| Compound | Symmetry | Theory | Result |
|---|---|---|---|
| CsPt₂CuSi | I4̄m2 | DFT-r2SCAN | shear modulus G 9 GPa; Young's modulus 25 GPa |
| CsCa₂NH₂ | P3̄m1 | r2SCAN+rVV10 | total magnetic moment per atom 0.0 Bohr magnetons per atom |